{"formula": "Y3CuAl3Si2", "sg": "P31m, no. 157", "xc": "v2-sregTM", "DOS near EF (about ±0.4 eV) [states/eV per atom]": 0.412}
{"formula": "Mg6GaSn", "sg": "P4/mmm, no. 123", "xc": "LDA", "DOS near EF (about ±0.4 eV) [states/eV per atom]": 0.369}
{"formula": "NbV2Mo3Si2", "sg": "C2", "xc": "LDA", "DOS near EF (about ±0.4 eV) [states/eV per atom]": 0.517}
{"formula": "LaPbO", "sg": "P4/nmm, no. 129", "xc": "r²SCAN", "remark": "doubtful", "DOS near EF (about ±0.4 eV) [states/eV per atom]": 0.243}
{"formula": "Ti6GaC", "sg": "R-3", "case": "N substituting for C, 1 in 4", "xc": "HSE06", "DOS near EF (about ±0.4 eV) [states/eV per atom]": 0.565}
{"formula": "CaLaSe2", "sg": "I41/amd, no. 141", "case": "point defect V_Ca^{0}, 32-atom host supercell", "xc": "PBEsol", "DOS near EF (about ±0.4 eV) [states/eV per atom]": 0.375}
{"formula": "Pd3Te8", "sg": "R-3, no. 148", "case": "point defect Pt_Pd, 1 of 9 replaced", "xc": "HSE06", "DOS near EF (about ±0.4 eV) [states/eV per atom]": 0.417}
{"formula": "AgTaS3", "sg": "Cmcm, no. 63", "xc": "r²SCAN-L", "DOS near EF (about ±0.4 eV) [states/eV per atom]": 0.044}
{"formula": "V7Al", "sg": "R-3m, no. 166", "xc": "HISS", "DOS near EF (about ±0.4 eV) [states/eV per atom]": 0.763}
{"formula": "fluorite-type platinum dialuminide", "xc": "optB88-vdW", "DOS near EF (about ±0.4 eV) [states/eV per atom]": 0.386}
{"formula": "AgCuAu2Sn2", "sg": "C2/m, no. 12", "case": "point defect Cd_Ag, 1 of 6 replaced", "xc": "r²SCAN", "DOS near EF (about ±0.4 eV) [states/eV per atom]": 0.306}
{"formula": "Ru3IrNiAl5", "sg": "P4mm, no. 99", "case": "point defect Pt_Ni, 1 of 4 replaced", "xc": "PBEsol", "DOS near EF (about ±0.4 eV) [states/eV per atom]": 0.494}